DFT results

- ordered Hf0.8Ti0.2Zn (#123): DFT (PBEsol) V/N 16.8 A^3/atom